Calculated properties

At the r2SCAN+rVV10 level, Al$_{0.67}$Sc$_{0.33}$N (wurtzite), Ga content 8.33% of cation sites ((0001) film, +2% biaxial strain, Al$_{28}$Sc$_{16}$Ga$_4$N$_{48}$ SQS cell, homogeneous polarization switching via the h-BN-like structure) (remark: not checked against measurements) shows a ferroelectric switching energy barrier of 129.5 meV per formula unit and an energy difference between the reversed and initial states at fixed dopant positions of 2.6 meV per formula unit.
At the DFT-HSE06 level, La2PBr2 in P-3m1 (r2SCAN structure) (remark: without dispersion, so weakly bound layers or chains may lie too far apart) shows a specific Sharvin conductance, (0001) plane of 0.0250 ×10¹⁵ S/m², a specific Sharvin conductance, (10$\bar{1}$0) plane of 0.276 ×10¹⁵ S/m², a specific Sharvin conductance, (11$\bar{2}$0) plane of 0.277 ×10¹⁵ S/m² and a specific Sharvin conductance, (10$\bar{1}$1) plane of 0.260 ×10¹⁵ S/m².
According to optB86b-vdW on r2SCAN geometries, Ru migration by the vacancy mechanism in HfN in Fm-3m (on N's site, paired with a vacancy of N, rich limits set by the pure elements or spontaneous vacancies, ignoring other compounds) (remark: the same calculation in r2SCAN missed its lab check; diffusion in real samples may be far faster) has an activation energy of diffusion with equilibrium vacancies, Hf-rich of 3.10 eV and an activation energy of diffusion with equilibrium vacancies, N-rich of 4.76 eV.
At the RPBE//r2SCAN+rVV10 level, the removal of one surface atom as Ni(g) on Cl/NiAl(110) with 8.7 Cl atoms nm⁻² adsorbed on the originally clean surface (in-plane supercell area: 0.92 nm2) (remark: not checked against measurements; an upper bound) shows a minimum removal energy over the sites sampled, any ligands coming from the surface of 4.53 eV.
According to harmonic transition-state theory on optB88-vdW//rev-vdW-DF2, Co(CH$_2$CHCH$_2$)(CO)$_3$* dissociation to Co(CH$_2$CHCH)(CO)$_3$* and H* on the Co/Si-terminated CoSi(100) surface with 14.1 preadsorbed Si atoms per nm² (periodic surface cell of 1.56 square nanometres) (remark: the same calculation in rev-vdW-DF2 missed its lab check on clean surfaces' barriers; the surface itself rearranges; an adsorbed state may be short-lived; may be too fast, as any rise to the separated fragments isn't counted) has a log10 of the reverse rate coefficient in s⁻¹ per surface site at 300 °C, for unit coverages of the reacting species of 0.2.
According to DD-r2SCAN, a F-on-O substitution neighboring an interstitial N atom in monoclinic hafnium oxide (lowest-energy structure taken separately for each charge) (remark: the pair may not be bound; not checked against measurements) has a relaxation volume for q = +3, E$_F$ at the VBM of 4.9 Å^3 and a relaxation volume in charge state +3 with the Fermi level at the conduction band minimum of 8.7 Å^3.
According to r2SCAN+rVV10, a slab model of the orthorhombic Pca21 Hf$_{0.5}$Zr$_{0.5}$O$_2$ (011) surface (free-standing, 8 cation layers) (polarization along the c axis, alternating Hf/Zr layers, coverage of 4 H$_2$O per 37 Å² on each surface) (remark: not checked against measurements) has an average Bader charge per cation in cation layer 1 from the P+ surface of 2.67 e, an average Bader charge per cation in cation layer 2 from the P+ surface of 2.68 e, an average Bader charge per cation in cation layer 3 from the P+ surface of 2.67 e, an average Bader charge per cation in cation layer 4 from the P+ surface of 2.67 e, an average Bader charge per cation in cation layer 5 from the P+ surface of 2.67 e and an average Bader charge per cation in cation layer 6 from the P+ surface of 2.67 e.
At the r2SCAN+rVV10//rev-vdW-DF2 level, the reaction RhH(PF3)* → Rh(PF3)* + H* on Si-terminated MnP-type RhSi(011) (axes b < a < c) (remark: the same calculation in rev-vdW-DF2 missed its lab check) shows an activation energy (E$_a$) relative to the adsorbed reactant state of 0.80 eV.
At the RPBE//rev-vdW-DF2 level, NH$_3$ on Ir(211) (remark: the same calculation in rev-vdW-DF2 missed its lab check on binding energies) shows an adsorption free energy in the harmonic approximation at 200 °C and 10 Pa of 0.20 eV, an adsorption free energy in the harmonic approximation at 300 °C and 10 Pa of 0.42 eV and an adsorption free energy in the harmonic approximation at 400 °C and 10 Pa of 0.64 eV.
According to DFT-r2SCAN, a freestanding 0.63-nm-thick (110)-oriented thin film of ruthenium aluminide in #221 (3 atomic layers thick, top surface covered by an ordered hydrogen overlayer at 7.9 atoms nm⁻²) (remark: magnetic here, unlike the bulk, perhaps spuriously; functionals differ widely on its moments) has a maximum magnetic moment per atomic site of 0.36 Bohr magnetons, a minimum local magnetic moment (negative if antiparallel to the largest) of -0.01 Bohr magnetons and a net magnetic moment per 7-atom cell (sum of atomic moments) of 0.48 Bohr magnetons.
At the rev-vdW-DF2 level, the reaction Ti(N(CH3)2)2Cl2* → Ti(N(CH3)2)2Cl* + Cl* on N/Ti-terminated TiN(100) shows a Ti-Cl separation at the saddle point for the dissociating bond of 3.60 Å, an imaginary frequency of the transition state (magnitude, rigid slab) of 39 cm⁻¹, a net atomic Bader charges summed over the adsorbate in the transition state of -0.82 e and a ΔE$_{ZPE}$‡ for the forward reaction of -0.05 eV.
According to DFT-HSE06, As on N's site in YAl3N4 in Cm (an ordered alloy, on the 2a site with 4 Al neighbours at a mean 2.02 Å) (remark: a lower state may be missing; a charge may not be stable; the carriers may be the host's own; the host's gap may be too narrow) has an E(+4/+3) - E$_{VBM}$ of 0.07 eV and an E$_{CBM}$ - E(+4/+3) of 3.67 eV.